First-principles data

Compound, System, Functional, Remark, Result
amorphous InGaZnO4 cooled from the melt at 270 K/ps, "Ga atom (bonded to 4 O at 1.81 to 1.91 Å) (the lower in coupling of 2 such), no defects, quench #6", DFT-r2SCAN, such values missed their lab check; a learned potential made the glass, quadrupole interaction constant C_Q of the ⁷¹Ga nucleus 12.6 MHz; quadrupolar asymmetry 0.52
amorphous indium gallium zinc oxide with an atomic ratio of In:Ga:Zn = 2:1:1, "Ga atom (bonded to 5 O; to 4 O without the defect; 3.51 Å from the defect) at an O vacancy holding one H (charge +1; as H on metal; the missing O was bonded to 1 Ga and 2 Zn; nearest metals Ga at 1.9 Å, Zn at 2.0 Å, Zn at 2.8 Å, Zn at 3.0 Å and Zn at 3.3 Å)", DFT-r2SCAN, "such values missed their lab check; a learned potential made the glass; the sign means little, as η is near 1", quadrupole interaction constant C_Q of the ⁷¹Ga nucleus 12.8 MHz; quadrupolar asymmetry 0.99
amorphous Ga-Zn oxide (Ga:Zn = 5:1), "Ga atom (bonded to 5 O; to 4 O without the defect; 3.09 Å from the defect) at interstitial H (charge +1; as a hydroxyl; nearest metals Ga at 2.3 Å, Ga at 2.4 Å, Ga at 2.5 Å, Ga at 2.5 Å and Ga at 3.1 Å)", LAK on r2SCAN geometries, such values missed their lab check; a learned potential made the glass, quadrupole interaction constant C_Q of the ⁷¹Ga nucleus 9.4 MHz
amorphous In-Ga-O with In:Ga = 1:5, "Ga atom (bonded to 4 O; 2.52 Å from the defect) at interstitial H (charge -1; as a hydroxyl; nearest metals Ga at 2.5 Å, In at 2.6 Å, Ga at 2.7 Å, Ga at 3.0 Å and Ga at 3.1 Å)", HSE06 on r2SCAN geometries, "such values missed their lab check; a learned potential made the glass; metals trap two of the electrons, and in HSE06 such forms are almost never as stable as charge +1", quadrupole interaction constant C_Q of the ⁷¹Ga nucleus -23.0 MHz